DFT results

At the LAK level, layered LiVO2 (R-3m) shows a spin moment of V of 1.48 μB.